{"compound": "Cu3Mg4Pd", "space_group": "P4/mmm", "method": "r2SCAN", "theoretical band-gap energy [eV]": 0.00}
{"compound": "C13H13AgN4O3S", "space_group": "P-1", "method": "HSE06", "theoretical band-gap energy [eV]": 2.95}
{"compound": "La2MoO5", "space_group": "P4/m", "method": "r2SCAN+U", "theoretical band-gap energy [eV]": 1.03}
{"compound": "Ba5O2P2", "space_group": "Fmmm", "method": "HSE06", "theoretical band-gap energy [eV]": 1.42}